At the DFT (LDA) level, tetragonal copper(I) sulfide (+0.5% uniaxial strain along [110]) (remark: doubtful) shows a reciprocal of the direction-averaged inverse hole effective mass of 1.051 m0. As measured, unstrained Cu2S (α, orthorhombic) has a hole mass of 1.8 m_e.